Calculated properties

At the r2SCAN level, Li2BeTe2 [#122] shows a net magnetization of 0.00 μB/atom.
At the r2SCAN level, a Co3Ge4Si3(100) slab [#229] (no spin) shows a WF of 4.81 eV.
According to Boltzmann equation in PET-OMat, on a structure that the potential relaxed and DFT didn't, BaSrCe2As4 [#74] (temperature: 300) has a proportion of lattice thermal conductivity due to interband phonon tunnelling at 300 K (Boltzmann transport, machine-learned interatomic potential) of 4.07 %, a relative contribution of four-phonon processes to the scattering of heat-carrying modes at 300 K, from the Boltzmann transport equation with a machine-learned potential of 10.8 %, a cutoff MFP giving half of the total lattice thermal conductivity at 300 K by the BTE with a machine-learned force field of 32.3 nm, an aa component of the lattice thermal conductivity tensor at 300 K (phonon Boltzmann equation, ML interatomic potential) of 6.28 W m⁻¹ K⁻¹, a lattice thermal conductivity along the b axis at 300 K from the Boltzmann transport equation with a machine-learning potential of 5.50 W m⁻¹ K⁻¹ and a c-axis phonon thermal conductivity κph at T = 300 K (Boltzmann transport equation, MLFF) of 5.82 W m⁻¹ K⁻¹.
According to r2SCAN, Ba3LaSn4O12 [#229] has a polarization contrast in reflectance at 633 nm of 0 points, a mean imaginary relative permittivity ε″ due to interband transitions in the 800–2500 nm range of 0.5, a mean absorption cross section per unit volume of a small sphere in water at wavelengths from 700 to 1350 nm of 28.7 μm² per μm³ and a mean absorption cross section per unit volume of a small sphere in water at wavelengths from 400 to 700 nm of 0.8 μm² per μm³.
According to r2SCAN, Hf2CS MAX phase [#194] has an incompressibility of 184 GPa.
At the r2SCAN level, the (130) surface of BaCuScS3 [Cmcm] shows a surface energy σ of 0.46 J/m^2.
At the r2SCAN+rVV10 level, a WONI(010) slab [#62] shows a surface energy σ of 0.14 J/m^2.
At the r2SCAN+U level, BaCu14O8 [Pban] shows an elastic shear modulus of 8 GPa and an elastic modulus of 23 GPa.
According to r2SCAN, CdSc2O4 [#63] has a r2SCAN electronic dielectric constant of 4.65.
According to r2SCAN, SrPbDyTaO6 [#14] has a V/N of 14.4 Å3/atom.
According to HSE06, Bi4Ta9Nb3S24 [P-62m] (remark: without spin-orbit coupling) has a calculated band gap of 0.31 eV.
According to r2SCAN, NaAu2Tl [#51] has an intrinsic resistivity at 300 K of 25.0 micro-ohm cm.
According to r2SCAN, a Cs2RbKHf2Mo2N8(101) slab [#29] (remark: may be polar) has a surface energy σ of 1.11 J/m^2.
According to r2SCAN+D4, SbN [#62] has a density of 5.89 g/cm3.
At the HSE06 level, CrWO4 [#12] shows a site magnetic moment (max.) of 2.42 Bohr magnetons, a magnetization of 0.00 T and a lowest energy among non-FM spin configurations, referenced to FM of -26 meV per magnetic atom.
According to r2SCAN, LiGaTiGeO6 [P1] has a r2SCAN electronic dielectric constant of 4.06.
At the r2SCAN level, Ba4Sr3LaPt2 [#5] shows an E_form of -0.46 eV/atom.
According to r2SCAN+U, FeCrO3 [#33] has a net magnetization of 0.00 μB/atom.
According to an optimally tuned hybrid with spin-orbit coupling, YCuZn2Te4 [#160] has a calculated band gap of 1.08 eV.
At the strained cells' levels (r2SCAN, without spin-orbit coupling) level, NbFeSb half-Heusler (temperature: 300, bands: hse06, carriers: electrons, doping: 19) shows a conduction-band deformation potential of 1.6 eV.
At the r2SCAN level, Sc4GaS3 [#139] shows a phonon-limited resistivity at 300 K along the most conductive direction (r2SCAN, with any spin-orbit correction) of 23.10 micro-ohm cm.
At the r2SCAN level, GaSnAsO6 [#149] shows an E_form of -1.68 eV/atom.
At the r2SCAN level, ZnAl4 [I4/m] shows an incompressibility of 90 GPa.
At the r2SCAN level, K4Ca4Mn8Sn3Sb5 [P4mm] shows a site magnetic moment (max.) of 4.18 Bohr magnetons, a magnetization of 0.00 T, a magnitude of the spin polarization at the Fermi level of 0.00 % and a lowest energy among non-FM spin configurations, referenced to FM of -209 meV per magnetic atom.